crystal	space group	case	functional	result
GeS₂	P4₂/nmc	C atom occupying a Ge lattice site, 1 of 8 replaced	r²SCAN+D3(BJ)	a-axis lattice constant 3.415 Å; length of lattice vector c 11.02 Å; mean dopant–neighbour distance over the 4 closest atoms 1.887 Å; volume change per atom -3.398 %
Ti₄GeN₂	Cmcm	-	DFT (r2SCAN)	a-axis lattice constant 3.185 Å; lattice parameter b 10.19 Å; length of lattice vector c 10.62 Å
Cd₃O₂Cl₂	P2₁/c	-	hybrid DFT (HSE06)	a-axis lattice constant 6.482 Å; lattice parameter b 6.758 Å; length of lattice vector c 6.705 Å; density ρ 5.539 g/cm³; mean nearest-neighbour distance 2.314 Å; angle β between the conventional lattice vectors a and c 116.0 °
WIrCo₂	Cmcm	-	DFT (r2SCAN)	a-axis lattice constant 5.294 Å; lattice parameter b 9.010 Å; length of lattice vector c 4.216 Å; density ρ 16.31 g/cm³; mean nearest-neighbour distance 2.540 Å; shortest interatomic contact 2.532 Å
Sn₃Ge₄Se₂Te₅	Cm	Sb atom occupying a Ge lattice site (site 1 of 4), Sb doping level: 25%	DFT (r2SCAN)	a-axis lattice constant 7.798 Å; lattice parameter b 4.434 Å; length of lattice vector c 24.15 Å; mean dopant–neighbour distance over the 6 closest atoms 3.093 Å; volume change per atom 2.300 %
Mg₂VO₃	C2/m	-	DFT (PBEsol)	a-axis lattice constant 5.022 Å; lattice parameter b 2.998 Å; length of lattice vector c 7.428 Å
Ti5Ga11	P4mm	-	DFT (r2SCAN)	a-axis lattice constant 3.862 Å; length of lattice vector c 16.52 Å
Zn₂SnGeN₄	I4̄	In atom occupying a Zn lattice site (site 1 of 2), 1 of 8 replaced	DFT (r2SCAN)	a-axis lattice constant 4.703 Å; length of lattice vector c 9.230 Å; mean dopant–neighbour distance over the 4 closest atoms 2.145 Å; volume change per atom 2.791 %
Sc₂GeTe₄	P1̄	-	DFT (r2SCAN)	a-axis lattice constant 4.165 Å; lattice parameter b 7.251 Å; length of lattice vector c 8.039 Å; density ρ 5.312 g/cm³; mean nearest-neighbour distance 2.917 Å; shortest interatomic contact 2.878 Å
Hf₂Pt₂S₃Se₅	P3m1	Ta atom occupying a Hf lattice site (site 2 of 2), 1 of 8 replaced	r²SCAN+D3(BJ)	a-axis lattice constant 3.656 Å; length of lattice vector c 23.02 Å; mean dopant–neighbour distance over the 6 closest atoms 2.549 Å; volume change per atom -1.022 %
Zn₂PBr	P4̄m2	S atom occupying a Br lattice site, 1 of 8 replaced	DFT (r2SCAN)	a-axis lattice constant 3.993 Å; length of lattice vector c 5.696 Å; mean dopant–neighbour distance over the 4 closest atoms 2.347 Å; volume change per atom -2.255 %
Rh₂NiZn₃	P3̄m1	Al atom occupying a Zn lattice site (next to 1 Ni, 7 Rh and 6 Zn), 1 of 18 replaced	DFT (r2SCAN)	a-axis lattice constant 4.162 Å; length of lattice vector c 10.21 Å; mean dopant–neighbour distance over the 14 closest atoms 2.730 Å; volume change per atom -0.076 %